DFT results

Compound  Symmetry  Case  Method  Remark  Result
Al₄As₃P  P-43m  -  rev-vdW-DF2  -  enthalpy of mixing ΔH_mix from the F-43m end members AlAs and AlP 6.163 meV atom⁻¹
HfZr2N3  Immm  (001) surface, 14.4 Å film  DFT-PBE  -  work function Φ 2.77 eV
Pt₂Al₃  P-3m1  (10-10)-oriented surface, 10.9 Å thick film  vdW-DF-cx  -  DOS near EF (about ±0.2 eV) 0.287 states/eV per atom
TiVMnFe  P4mm  (110)-oriented surface, 4.1 Å thick film  DFT-PBEsol  doubtful  DOS near EF (about ±0.2 eV) 1.345 states/eV per atom
HfSSe  P2/m  sheet, 3 layers  r2SCAN+D3(BJ)  -  harmonic mean of the directional hole effective masses 0.209 mₑ
PtNiSn₂  Pnnm  (010)-oriented surface, 10.6 Å thick film  DFT-PBE  -  theoretical bandgap energy 0.00 eV
RbLiO  Pnma  -  DFT-PBEsol  -  one-third of the trace of the high-frequency dielectric tensor 3.241; n∞ (orientational average) 1.800
Nb₃CN₂  C2/m  (100)-oriented surface, 4.7 Å thick film  DFT-PBEsol  -  surface energy per unit area 3.17 J/m2
LiGaSe₂  P-4m2  Cd_Li center, 1/8 substitution  DFT-PBEsol  doubtful  substitutional energy 1.96 eV
MoCuAl₄  I4/mmm  -  DFT (r2SCAN)  -  DOS near EF (about ±0.4 eV) 0.158 states/eV per atom
2H-SiC  P6₃mc  (10-10)-oriented surface, hydrogen-terminated film, 8.0 Å thick  DFT (r2SCAN)  -  CBM depth below vacuum 1.82 eV
MgCuZn  Imma  Cd substituting for Mg, 25% Cd  AM05  -  DOS near EF (about ±0.4 eV) 0.220 states/eV per atom
Cu2InGaS4  I-4  -  DFT-PBE  -  unit-cell parameter a 5.483 Å; length of lattice vector c 10.98 Å
Sr₂HfZrO₆  I4/m  -  optB88-vdW  doubtful: it includes the strain energy of another functional's geometry  heat of formation -3.74 eV atom⁻¹
CsKSiF₆  F-43m  -  DFT-PBEsol  -  volume per atom 17.4 Å3/atom
Mn₂AuAl  Pmmm  -  DFT-PBEsol  -  volume per atom 14.1 Å3/atom